rev-vdW-DF2 gives Zn4AuCu (P4/mmm) a density of states N(E) averaged over approximately E_F ± 0.2 eV of 0.254 states/eV per atom.